Simulation summary

1. sodium zinc oxide (Na2Zn2O3) (space group P21/c): r2SCAN net magnetic moment μ 0.00 μB per atom
2. intermetallic BaHg2Bi (space group Pnma): r2SCAN net magnetic moment μ 0.00 μB per atom
3. Sc2Ni4Ga3 (space group Cmce): r2SCAN net magnetic moment μ 0.00 μB per atom
4. strontium tungsten oxide (Sr5W3O14) (space group Aea2): r2SCAN net magnetic moment μ 0.00 μB per atom